PBE run on RbCuAlN2 in P-4m2, +1% biaxial strain in the (001) plane (remark: doubtful) finished: average in-plane stress (tensile positive) = 1.226 GPa
PBEsol run on marcasite-type FeP2 in Pnnm, +4.5% biaxial strain in the (001) plane finished: average in-plane stress (tensile positive) = 19.57 GPa
PBEsol run on Cs6AuCuO2 in P-6m2, -1% biaxial strain in the (0001) plane (remark: doubtful) finished: average in-plane stress (tensile positive) = -0.252 GPa
r2SCAN run on CdZnO2 in Cm, -4.5% biaxial strain in the (001) plane, other dimensions held finished: average in-plane stress (tensile positive) = -12.79 GPa
PBEsol run on In2Ga8As5Sb5 in Cm, -1% biaxial strain in the (001) plane finished: average in-plane stress (tensile positive) = -1.097 GPa
PBEsol run on Ge2BiSbTeSe4 in Cm, -3.6% biaxial strain in the (100) plane finished: average in-plane stress (tensile positive) = -4.811 GPa
PBEsol run on chalcopyrite ZnSiAs2 in I-42d, -3% biaxial strain in the (100) plane (remark: doubtful) finished: average in-plane stress (tensile positive) = -4.064 GPa
LDA run on zinc-blende ZnS in F-43m, +2.4% biaxial strain in the (001) plane, other dimensions held (remark: doubtful) finished: average in-plane stress (tensile positive) = 3.935 GPa
PBEsol run on AuIn2Sn2 in Aea2, +4.5% biaxial strain in the (001) plane, other dimensions held finished: average in-plane stress (tensile positive) = 4.447 GPa
PBE run on Hf3NbN4 in R-3m, -3% biaxial strain in the (0001) plane, other dimensions held finished: average in-plane stress (tensile positive) = -21.79 GPa
PBEsol run on LaSb2 in Cmce, -1.2% biaxial strain in the (001) plane finished: average in-plane stress (tensile positive) = -1.288 GPa
PBEsol run on Ge7Si5 in Cm, -3.6% biaxial strain in the (001) plane, other dimensions held finished: average in-plane stress (tensile positive) = -8.280 GPa
SevenNet-0 (machine-learned potential) run on Sn3Si4C5Ge2 in Cm, -2.4% biaxial strain in the (001) plane finished: average in-plane stress (tensile positive) = -3.812 GPa
PET-MAD-S 1.6 (machine-learned potential) run on InTe2 in P-3m1, +2% biaxial strain in the (001) plane finished: average in-plane stress (tensile positive) = 1.356 GPa
r2SCAN+D3(BJ) run on SbGaSe2Te in C2/m, +3% biaxial strain in the (100) plane finished: average in-plane stress (tensile positive) = 2.503 GPa
PBE+D3(BJ) run on Hf5S6Se4 in Cm, -3% biaxial strain in the (001) plane finished: average in-plane stress (tensile positive) = -5.314 GPa
PBEsol run on Cd2Zn6S7Se in P3m1, +1.6% biaxial strain in the (0001) plane (remark: doubtful) finished: average in-plane stress (tensile positive) = 2.045 GPa
PBE run on tetragonal perovskite SrHfO3, -2.4% biaxial strain in the (001) plane finished: average in-plane stress (tensile positive) = -7.702 GPa
PBEsol run on GeSi3 in Cm, -3% biaxial strain in the (001) plane, other dimensions held finished: average in-plane stress (tensile positive) = -7.658 GPa
PBEsol run on tetragonal SrSnO3 in I4/mcm, +3% biaxial strain in the (100) plane finished: average in-plane stress (tensile positive) = 7.529 GPa
SevenNet-0 (machine-learned potential) run on SrHfTa2O8 in Cm, +0.75% biaxial strain in the (001) plane finished: average in-plane stress (tensile positive) = 0.084 GPa
PBEsol run on ScIn2GaO6 in R3, +3% biaxial strain in the (10-10) plane, other dimensions held finished: average in-plane stress (tensile positive) = 10.14 GPa
PBEsol run on In3GaSb4 in P3m1, +3% biaxial strain in the (0001) plane finished: average in-plane stress (tensile positive) = 2.529 GPa
r2SCAN+D3(BJ) run on CuSe2O5 in C2/c, +1.5% biaxial strain in the (010) plane (remark: not the ground state) finished: average in-plane stress (tensile positive) = 0.639 GPa
PBEsol run on PtAgCuAl in Pmmm, +1% biaxial strain in the (001) plane (remark: doubtful) finished: average in-plane stress (tensile positive) = 2.013 GPa
PBEsol run on BaSiO3 in Amm2, -1% biaxial strain in the (001) plane finished: average in-plane stress (tensile positive) = -2.624 GPa
r2SCAN run on HfTiO4 in Pmmm, +1% biaxial strain in the (001) plane finished: average in-plane stress (tensile positive) = 5.827 GPa
PBEsol run on K2Si2O5 in I41/a, -1% biaxial strain in the (110) plane finished: average in-plane stress (tensile positive) = -0.574 GPa
PBEsol run on WMoO6 in Pmm2, -2% biaxial strain in the (010) plane finished: average in-plane stress (tensile positive) = -8.824 GPa
PBE run on SnSb in Pmna, -3% biaxial strain in the (001) plane finished: average in-plane stress (tensile positive) = -2.393 GPa
PBE run on Ag3Zn3CdSn in Pmm2, +1.6% biaxial strain in the (100) plane finished: average in-plane stress (tensile positive) = 1.931 GPa
PBE run on Li2CuTeS3I in Cm, +2% biaxial strain in the (010) plane (remark: doubtful) finished: average in-plane stress (tensile positive) = 0.875 GPa